Calculated properties

We ran PBE+D3(BJ) on the (110) surface of lime (CaO) (13.7 Å thick film) and found that its electron affinity is 1.42 eV. Measurements on CaO (Fm-3m) find an electron affinity of 0.8 eV (approximate).
When C substituting for N (site 2 of 4) in α-Si3N4 [P31c] (1 in 16) is calculated with LDA (remark: doubtful), the net spin moment of the cell is 0.500 μB and the largest spin moment on one atom is 0.184 μB.
When a Bi<sub>Se</sub> center (6-fold site) in Sb<sub>4</sub>Se<sub>3</sub>Te<sub>3</sub> [P-1] (on 1 of 9 sublattice sites) is calculated with PET-OMAD-S+D3(BJ) (machine-learned potential), the substitution energy is 1.17 eV.
When Zr<sub>2</sub>CS MAX phase is calculated with LAK, the density of states within about 0.4 eV of the Fermi level is 0.243 states/eV per atom.